* cubic Rb<sub>2</sub>SrCdCl<sub>6</sub> (No. 225): r2SCAN+D3(BJ) formation enthalpy -2.2 eV atom⁻¹
* A15 Mo3Sn (Pm-3n), +0.8% biaxial strain in the (110) plane: PET-MAD-S 1.6 (machine-learned potential) atomic volume 17 Å³/atom